At the hybrid DFT (HSE06) level, orthorhombic Ba1 Nb2 O4 in Pbcm shows a calculated band gap Eg of 1.46 eV. At the DFT-PBEsol level, orthorhombic La1 P1 Pd1 Rh1 in Cmcm shows a magnetic moment of 0.00 μB/atom. According to hybrid DFT (HSE06), rhombohedral Dy1 Li1 S2 in R-3m (remark: 4f levels left out) has a calculated band gap Eg of 2.82 eV. At the DFT (r2SCAN) level, cubic Ge1 Pt1 Th1 in F-43m shows a K0 of 123 GPa. At the DFT (r2SCAN) level, hexagonal C4 Mo2 Si1 Ti3 (0001) in P6_3/mmc shows a WF of 4.89 eV. According to DFT (r2SCAN), a neutral Nb vacancy (V_Nb) in tetragonal Nb3Sn (niobium-tin) in P4/mmm (Nb-rich) has a formation energy E_f of -0.57 eV. At the DFT (r2SCAN) level, Sc6C4O in C2/m shows a calculated band gap Eg of 0.00 eV. At the DFT (r2SCAN) level, tetragonal Al1 Pd2 Zn1 in I4/mmm shows a K0 of 166 GPa.